First-principles data

[rev-vdW-DF2] ordered W0.5Mo0.5SeTe (space group P3m1), neutral W vacancy (V_W), 24-atom cell: mean outward shift of the defect site's first shell of neighbours = 0.000 Å, largest shift of a host atom = 0.364 Å
[GGA-PBEsol] In5GaAs3Sb3 (space group Pm), neutral As-on-Sb antisite (site 1 of 3), 24-atom cell: mean outward shift of the defect site's first shell of neighbours = -0.116 Å, largest shift of a host atom = 0.144 Å
[GGA-PBEsol] Al3As2Sb (space group I-4m2), neutral Al antisite on the As site (Al_As), 30-atom cell: mean outward shift of the defect site's first shell of neighbours = 0.078 Å, largest shift of a host atom = 0.190 Å
[GGA-PBE] HfZrTiN3 (space group I4mm), neutral N vacancy (V_N) (next to 4 Hf, 1 Ti and 1 Zr), 30-atom cell: mean outward shift of the defect site's first shell of neighbours = 0.045 Å, largest shift of a host atom = 0.055 Å
[r²SCAN] B20 AlPt, neutral Al vacancy (V_Al), 32-atom cell: mean outward shift of the defect site's first shell of neighbours = 0.008 Å, largest shift of a host atom = 0.067 Å
[GGA-PBEsol] ZrSiC2 (space group R3m), neutral C-on-Zr antisite, under +3.6% of biaxial strain in the (0001) plane (on the ordered crystal's own axes), 28-atom cell: mean outward shift of the defect site's first shell of neighbours = -0.283 Å, largest shift of a host atom = 0.480 Å
[GGA-PBEsol] ordered Ga0.2Al0.8 (space group P-1), neutral Al vacancy (V_Al) (next to 9 Al and 3 Ga), 35-atom cell: mean outward shift of the defect site's first shell of neighbours = -0.054 Å, largest shift of a host atom = 0.116 Å
[r²SCAN] BeZnSe2 (space group R3m), neutral Zn vacancy, 28-atom cell: mean outward shift of the defect site's first shell of neighbours = -0.143 Å, largest shift of a host atom = 0.200 Å